DFT results

Formula  Symmetry  System  Functional  Remark  γ_surf [J/m2]
Lu3Al5O12  Ia-3d  (100) surface  DFT (r2SCAN)  -  2.00
Mg2HgZnS4  I-42m  (103) surface  DFT (r2SCAN)  -  0.68
ordered In0.5Al0.5N  Pmc21, #26  (100) facet  DFT (r2SCAN)  -  1.85
Hf3C2O  C2/m, #12  (001) facet  DFT (r2SCAN)  -  2.02
Ga5RuMn4  P4/m, #83  (111) facet  DFT (r2SCAN)  -  1.36
LiIn5O8  F-43m  (100) surface  DFT (r2SCAN)  may be polar  0.98
CuGa3P2Se2  Fmm2  (112) surface  DFT (r2SCAN)  -  0.68
Al4Ba7Ge9  Fmm2, #42  (111) facet  DFT (r2SCAN)  -  0.59